Calculated properties

acetylacetone (enol) adsorbed on bare monoclinic HfO2(001), coverage 0.95 per nm², intact by r2SCAN+rVV10 (remark: the surface is metastable, as it has a lower form; at best metastable, as a reacted form is lower in r2SCAN+rVV10; a bond of the surface opens) → deformation energy of the surface 1.71 eV, adsorbate preparation energy 2.50 eV, interaction energy of the strained adsorbate and surface in the distortion/interaction analysis -7.04 eV, E$_{c}$^nl contribution to E$_{ads}$ -0.55 eV
CoCp2 adsorbed on bare α-quartz SiO2(0001), closed by siloxane bridges, coverage 0.70 per nm², intact by r2SCAN+rVV10 → deformation energy of the surface 0.00 eV, adsorbate preparation energy 0.01 eV, interaction energy of the strained adsorbate and surface in the distortion/interaction analysis -0.44 eV, E$_{c}$^nl contribution to E$_{ads}$ -0.33 eV
Ru(EtCp)2 adsorbed on hydroxylated α-Al2O3(0001), with 15.3 bridging OH per nm², coverage 0.73 per nm², intact by r2SCAN+rVV10 → deformation energy of the surface 0.03 eV, adsorbate preparation energy 0.03 eV, interaction energy of the strained adsorbate and surface in the distortion/interaction analysis -1.08 eV, E$_{c}$^nl contribution to E$_{ads}$ -0.61 eV
EtNH2 adsorbed on bare Si(100), with buckled dimers (p(2×2)), coverage 0.85 per nm², intact by r2SCAN+rVV10 → deformation energy of the surface 0.20 eV, adsorbate preparation energy 0.04 eV, interaction energy of the strained adsorbate and surface in the distortion/interaction analysis -2.25 eV, E$_{c}$^nl contribution to E$_{ads}$ -0.24 eV